DFT results

Task: estimate the r²SCAN result for Ti2PdSb in P4/mmm.
Answer: resistivity times mean free path along worst axis 112 ×10⁻¹⁶ Ω m²

Q: What does r²SCAN give for La5Sn4 in C2/m?
A: The resistivity times mean free path along worst axis is 81.5 ×10⁻¹⁶ Ω m² and the spin polarisation of current is 5 %.

Q: What does r2SCAN+rVV10 give for Ba2Rh intermetallic in #12?
A: The resistivity times mean free path along worst axis is 49.1 ×10⁻¹⁶ Ω m² and the spin polarisation of current is -12 %.

Q: What does r²SCAN give for calcium yttrium rhodium antimonide (Ca2YRh4Sb3) in #115?
A: The resistivity times mean free path along worst axis is 29.9 ×10⁻¹⁶ Ω m².

Q: What does r²SCAN give for MoNi5 intermetallic in #189?
A: The resistivity times mean free path along worst axis is 11.0 ×10⁻¹⁶ Ω m² and the spin polarisation of current is -1 %.

Q: What does r²SCAN give for LaMgAg2 intermetallic in #38?
A: The resistivity times mean free path along worst axis is 23.1 ×10⁻¹⁶ Ω m².

Q: What does r²SCAN give for WMo5 in Cmmm?
A: The resistivity times mean free path along worst axis is 7.51 ×10⁻¹⁶ Ω m².

Task: estimate the r²SCAN result for MnPd3Zn2 intermetallic in #123.
Answer: resistivity times mean free path along worst axis 22.4 ×10⁻¹⁶ Ω m²

Q: What does r²SCAN give for BaCa2Ag2Sn2 intermetallic in #166?
A: The resistivity times mean free path along worst axis is 208 ×10⁻¹⁶ Ω m².

Task: estimate the r²SCAN result for Mg2Ir2Ga intermetallic in #127.
Answer: resistivity times mean free path along worst axis 53.3 ×10⁻¹⁶ Ω m²

Task: estimate the r²SCAN result for Ca2Au2Sn3 intermetallic in #12.
Answer: resistivity times mean free path along worst axis 20.8 ×10⁻¹⁶ Ω m²

Q: What does r²SCAN give for La5Sn3 intermetallic in #193?
A: The resistivity times mean free path along worst axis is 113 ×10⁻¹⁶ Ω m² and the spin polarisation of current is 76 %.

Task: estimate the r²SCAN result for niobium molybdenum carbide (Nb2Mo2C3) in #12.
Answer: resistivity times mean free path along worst axis 19.5 ×10⁻¹⁶ Ω m²

Q: What does r²SCAN give for Sc3MgRu4 in R-3m?
A: The resistivity times mean free path along worst axis is 11.4 ×10⁻¹⁶ Ω m².

Q: What does r2SCAN+rVV10 give for AgNb2S4Se2 in #12?
A: The resistivity times mean free path along worst axis is 187 ×10⁻¹⁶ Ω m².

Q: What does r²SCAN give for CGe2Ir2La2 in #12?
A: The resistivity times mean free path along worst axis is 27.8 ×10⁻¹⁶ Ω m².

Q: What does r²SCAN give for Hf8Pd3Zn in P4/mmm?
A: The resistivity times mean free path along worst axis is 23.5 ×10⁻¹⁶ Ω m².

Task: estimate the r²SCAN result for ZrNi15Ge4 in P4/mmm.
Answer: resistivity times mean free path along worst axis 46.1 ×10⁻¹⁶ Ω m²

Task: estimate the r²SCAN result for La3Cu2Au3 in Cmcm.
Answer: resistivity times mean free path along worst axis 28.2 ×10⁻¹⁶ Ω m²

Task: estimate the r²SCAN result for CuAu-I-type MnPt.
Answer: resistivity times mean free path along worst axis 51.4 ×10⁻¹⁶ Ω m²

Q: What does r²SCAN give for CaPd8Al4 intermetallic in #139?
A: The resistivity times mean free path along worst axis is 18.0 ×10⁻¹⁶ Ω m².

Task: estimate the r²SCAN result for VMnFe intermetallic in #156.
Answer: resistivity times mean free path along worst axis 24.3 ×10⁻¹⁶ Ω m² and spin polarisation of current 8 %

Q: What does r²SCAN give for zirconium palladium aluminum germanide (Zr3PdAl3Ge2) in #189?
A: The resistivity times mean free path along worst axis is 29.6 ×10⁻¹⁶ Ω m² and the spin polarisation of current is 3 %.

Q: What does r²SCAN give for La2VN3 in Immm?
A: The resistivity times mean free path along worst axis is 207 ×10⁻¹⁶ Ω m².